First-principles data

* monoclinic HfO2 (P2_1/c, #14), lithium replacing hafnium, net spin 0 μB at charge -1 and 1 μB at charge -2, in a metastable form at charge -2: HISS (remark: one charge is never the lowest (negative U); one vibration describes it poorly; the host also self-traps holes; such barriers missed their lab check, and real ones can be far lower) classical capture barrier from the configuration-coordinate curves (hole capture at charge -2) 0.66 eV